cubic NiAgMo6 [Pm-3] was studied in DFT (r2SCAN), where its volume per atom equals 15.1 Å3/atom.